amorphous In-Ga-Zn oxide (In:Ga:Zn = 1:1:2), Zn atom (bonded to 4 O; 3.35 Å from the defect) at an O vacancy (charge +2; the missing O was bonded to 2 Ga and 1 Zn; nearest metals Ga at 1.7 Å, Zn at 1.9 Å, Ga at 1.9 Å, Zn at 3.3 Å and In at 3.3 Å) by r2SCAN (remark: such values missed their lab check; a learned potential made the glass; the structure isn't a minimum in HSE06; includes a lasting rearrangement of the glass) → C_Q(⁶⁷Zn) 29.6 MHz, quadrupole asymmetry parameter η 0.42
hydroxylated monoclinic HfO2(-111), with 2.3 terminal OH and 2.3 bridging OH per nm², C atom (bonded to 3 H and C) of intact adsorbed BuSH, coverage 0.76 per nm² by r2SCAN ΔSCF on r2SCAN+rVV10 geometries (remark: not checked against measurements) → core-level C 1s binding-energy shift (relative to C bonded to 3 H and C in gaseous BuSH) -1.03 eV, initial-state part of the C 1s shift (relative to C bonded to 3 H and C in gaseous BuSH) -0.02 eV, final-state (screening) part of the C 1s shift (relative to C bonded to 3 H and C in gaseous BuSH) -1.01 eV
gaseous SnMe(SiH3)⁺, doublet, rearranged, cation of: methyl(silyl)tin by ωB97X-D3(BJ) → zero-point energy 1.672 eV
Pb5Ba3 [Cmcm], r2SCAN-relaxed structure, b < a < c by PBEsol + Boltzmann transport with a constant mean free path (remark: the same calculation in r2SCAN missed its lab check) → apparent Hall density at T = 295 K based on the magnitude of the average RH 7.34 ×10²² cm⁻³, Hall mobility μH at 295 K per nanometer of mean free path 0.219 cm²/(V s)